Computed values

We ran r2SCAN+rVV10 on the reaction [C2H3O2]* + Mo(C6H6)2 → [C2H3O2]Mo(C6H6)* + C6H6 at a full inhibitor layer of acetic acid (bound by AcOH → C2H3O2* + ½ H2; 7.4 per nm²), less one molecule per cell, on W(110) (clean surface) (1.48 nm² cell) (remark: not checked against measurements; a lower path may exist; a structure isn't fully relaxed; from a constrained structure, not a true saddle; the top may be a constrained point on the way into the layer; the true top may be higher) and found that its TS energy relative to separated reactants is 2.66 eV.
When dissociative electron attachment to gas-phase WCl2Br yielding WClBr⁻ + Cl is calculated with CCSD(T)//ωB97X-D3(BJ) (remark: not checked against measurements; a ground state's spin is unsure), the 0 K thermochemical threshold energy is 2.40 eV.
When freestanding monolayer 2H-WSe2 with NH2 at the Se site is calculated with rev-vdW-DF2 (remark: such values missed their lab check), the charge-state transition level (0/+) referenced to the VBM is 0.99 eV, the charge-state transition level (0/+) under the CBM is 0.61 eV, the CTL (+1/0) w.r.t. vacuum is -4.33 eV, the charge-state transition level (−/0) referenced to the VBM is 1.67 eV, the charge-state transition level (−/0) under the CBM is -0.07 eV and the CTL (0/-1) w.r.t. vacuum is -3.64 eV.
We ran optB88-vdW//rev-vdW-DF2 on the dissociation of adsorbed SiH4 into adsorbed SiH3 and H on O-precovered Ru(0001) (7.9 O atoms per nm²) (1.02 nm² cell) (remark: the same calculation in rev-vdW-DF2 missed its lab check on clean surfaces' barriers; the top lies below the separated reactants or products) and found that its reverse activation barrier from the separately adsorbed products is 0.04 eV and its transition-state energy relative to the gas-phase reactant is -1.55 eV.
We ran hybrid DFT (HSE06) on an Ar interstitial defect (Ar_i) in wurtzite aluminium nitride in P6_3mc (with the pure elements as reservoirs) (remark: a lower state may be missing; not converged with the cell's size; not checked against measurements) and found that its formation energy ΔEf with the Fermi level at the center of the bandgap is 10.47 eV, its defect charge state q (EF at midgap) is 0.00 e, its formation energy E_f of the defect with charge +2 for a Fermi level at the top of the valence band is 7.51 eV, its formation energy E_f of the defect with charge +1 for a Fermi level at the top of the valence band is 8.83 eV and its formation energy E_f of the defect with charge 0 for a Fermi level at the top of the valence band is 10.47 eV.
We ran r2SCAN ΔSCF on r2SCAN+rVV10 geometries on a Hf atom (in C2H6HfO2; bonded to 2 O, and to 3 O of the surface) of the adsorbed product of the step O-H* + O-Hf(OMe)3* → (O)2Hf(OMe)2* + MeOH (earlier: Hf(OMe)4 monomer binds at O-H and loses OMe as MeOH) on hydroxylated monoclinic HfO2(-111), with 2.3 terminal OH and 2.3 bridging OH per nm² (coverage 0.76 per nm²) (remark: its lab check passed, but had no case like this; the product may have lower forms; less sure for a transition metal in a compound) and found that its ΔEB(Hf 4f7/2) relative to the substrate line is -0.24 eV, its initial-state component of the Hf 4f7/2 binding energy shift with respect to the substrate line is -0.53 eV and its Hf 4f7/2 final-state shift vs. the substrate line is 0.29 eV.
We ran DFT (r2SCAN) on an O atom (neighbours Ga at 1.88 Å (which has 4 O), Zn at 1.92 Å (4 O), Ga at 1.94 Å (4 O), Ga at 2.34 Å (5 O); 2.44 Å from the defect) at an O vacancy holding two H (charge +1; as two H on metals; the missing O was bonded to 2 In and 2 Zn; nearest metals In at 2.0 Å, In at 2.2 Å, Zn at 2.2 Å, Zn at 2.3 Å and Ga at 3.4 Å) in reduced-density amorphous InGaZnO4 (ρ = 5.24 g cm⁻³) (remark: a learned potential made the glass; this form is never the stable one in HSE06) and found that its s contribution to the local spin moment in the PAW sphere is 0.003 electrons and its spin-up minus spin-down p occupancy of the atom's PAW sphere is 0.081 electrons.
When O-vacancy defect in an a-In-Ga-O film composition of In:Ga = 1:2 (atomic) (180-atom sample no. 5) is calculated with DD-PBE0 + transition-state theory with r2SCAN prefactors (remark: a learned potential made the glass; not checked against measurements; the highest saddle's energy is only estimated), the log₁₀(D / cm² s⁻¹) in charge state +2 at 100 °C is -17.7, the log₁₀(D / cm² s⁻¹) in charge state +2 at 200 °C is -14.4, the log₁₀(D / cm² s⁻¹) in charge state +2 at 300 °C is -12.2 and the log₁₀(D / cm² s⁻¹) in charge state +2 at 400 °C is -10.6.